crystal	symmetry	case	method	specific surface energy [J m⁻²]
orthorhombic Nb2WTiO8	Cmmm	(100) slab, d_slab = 10.2 Å	PBEsol	0.95
trigonal Mg3RhAg2	P-3m1	(10-10) slab, d_slab = 11.8 Å	PBEsol	1.35